Calculated properties

monoclinic HfO2, Ba substitutional on Hf next to the F interstitial (Ba_Hf–F_i), charge 0, spin 1/2, about C1 symmetry, nucleus: Hf with 7 O at 2.05 to 2.19 Å, 2.08 Å from the atom with the most spin by DFT-HSE06 (remark: a lower, rearranged state exists; the isotropic part lacks core polarization) -> principal ¹⁷⁷Hf hyperfine value (smallest in size) -23.8 MHz, principal ¹⁷⁷Hf hyperfine value (middle in size) -25.2 MHz, principal ¹⁷⁷Hf hyperfine value (largest in size) -26.2 MHz
HfZrO4 [Pc], Al on Zr's site next to C on O's site, polar orthorhombic phase, Hf and Zr in alternate (001) planes, charge 0, spin 1/2, on the O site with 1 Hf and 2 Zr at a mean 2.11 Å, about C1 symmetry, nucleus: Hf with 7 O at 2.03 to 2.84 Å and 1 C at 2.31 Å, 2.31 Å from the atom with the most spin by DFT-HSE06 (remark: the isotropic part lacks core polarization) -> principal ¹⁷⁷Hf hyperfine value (smallest in size) -26.0 MHz, principal ¹⁷⁷Hf hyperfine value (middle in size) -27.1 MHz, principal ¹⁷⁷Hf hyperfine value (largest in size) -27.9 MHz